MoSi2 (molybdenum disilicide) (space group No. 139), In_{Si} defect by DFT-r2SCAN (remark: not checked against measurements) -> defect formation energy relative to the lowest-energy In site at the Mo-rich limit where a native defect becomes spontaneous 0.00 eV, defect formation energy relative to the lowest-energy In site at the Si-rich limit where a native defect becomes spontaneous 1.87 eV, ΔEf relative to the most stable In site (midpoint chemical potentials) 0.00 eV